Simulation summary

## gaseous VCl3(NHMe)
PBE0-D3(BJ) results
V-Cl distance (centre to ligand): 2.158 Å
V-N distance (centre to ligand): 1.781 Å
intrinsic atomic orbital charge on the central V: 1.20 e
Bader charge on the central V: 1.89 e